Within r2SCAN+rVV10, a (010) slab of CsBi₂Br₇ (P-1) (outermost layer Br, subsurface Br and Cs) is found to have a direction-averaged surface stress (tensile positive) of 0.1 N/m. Within HSE06, a (001) slab of NdSeF (P4/nmm) (outermost layer Se, subsurface Nd, from the bulk band edges) (remark: 4f levels left out) is found to have an E_vac − E_VBM of 6.63 eV.